DFT results

Calculations on Mg2CrWO6 (P1) with r2SCAN+U yield an incompressibility of 196 GPa. Calculations on Mn5Ni5Ga2 (Amm2) with DFT-r2SCAN yield an incompressibility of 134 GPa. With DFT-r2SCAN, we obtain for Mn3Be3C (Fd-3m) an incompressibility of 136 GPa. Calculations on Ni9Sn (P4/mmm) with DFT-r2SCAN yield an incompressibility of 197 GPa.